Computed values

a-In2O3, reaction In-O + HCl → In-Cl + H-O of one molecule with one In-O bond, at one 2.21 Å bond picked for a low transition state, with the attacked In bonded to 5 O, and the leaving O to 4 In at angles of 91°, 97° and 155° to the bond, in the product / r2SCAN+rVV10 (remark: a learned potential made the glass; other bonds change too; the molecule falls apart with no barrier) / Bader charge on the attacked In atom: 1.92 e / QTAIM charge of the leaving O atom: -1.30 e / q_Bader(Cl of the molecule): -0.67 e / net Bader charge on the transferring H: 0.62 e
RhSi [Pnma], dissolved Sn, rich limits set by the pure elements or spontaneous vacancies, ignoring other compounds / PBEsol on r2SCAN geometries (remark: the same calculation in r2SCAN missed its lab check) / equilibrium Ea for Si-vacancy-assisted diffusion from the ground-state site, Rh-rich: 2.62 eV / activation energy for Si-vacancy-mediated diffusion at equilibrium under Si-rich conditions, referenced to the most stable site: 4.39 eV
iridium monosilicide [Pnma], In-on-Si substitution (In_Si), chemical potentials bounded by the elemental phases or spontaneous vacancy formation, competing compounds not considered / PBEsol on r2SCAN geometries (remark: not checked against measurements) / dissolution energy of In from bulk In (Ir-rich): 0.56 eV / dissolution energy of In from bulk In (Si-rich): 2.02 eV
bulk AlP (F-43m) in which 1.56% of the aluminum sites are occupied by tin (impurity density 3.8×10²⁰ cm⁻³), neutral dopants in a periodic supercell, undoped r2SCAN lattice parameters, without SOC / TASK on r2SCAN geometries (remark: not checked against measurements) / EF − EC: 0.230 eV